{"formula": "delta-AuSn", "sg": "P63/mmc", "case": "+1% uniaxial strain along [0001]", "xc": "rev-vdW-DF2", "calculated band gap [eV]": 0.00, "experimental value": "unstrained AuSn (B8_1, P63/mmc): band gap = 0 eV (a metal, no gap)"}
{"formula": "monoclinic TiV2SnS8 (titanium vanadium tin sulfide)", "sg": "P2/m", "xc": "rVV10", "calculated band gap [eV]": 0.00}
{"formula": "triclinic TaN2F4", "sg": "P-1", "case": "+3% uniaxial strain along [001]", "xc": "HSE12s", "calculated band gap [eV]": 0.00}
{"formula": "rhombohedral Pb3SnSe4 (lead tin selenide)", "sg": "R-3m", "case": "-3% biaxial strain in the (0001) plane, other dimensions held", "xc": "hybrid DFT (HSE06)", "calculated band gap [eV]": 0.00}
{"formula": "Li2CaSiS4", "sg": "I-42m", "xc": "HISS", "calculated band gap [eV]": 4.21}
{"formula": "cubic RbNa2P (rubidium sodium phosphide)", "sg": "Fm-3m", "xc": "DD-r2SCANH", "calculated band gap [eV]": 2.06}
{"formula": "monoclinic Pb2HgSn3Se6 (lead mercury tin selenide)", "sg": "C2/m", "case": "-3% uniaxial strain along [010]", "xc": "DFT (PBEsol)", "calculated band gap [eV]": 0.00}
{"formula": "monoclinic Hf2ZrN (hafnium zirconium nitride)", "sg": "C2", "xc": "DFT (r2SCAN)", "calculated band gap [eV]": 0.00}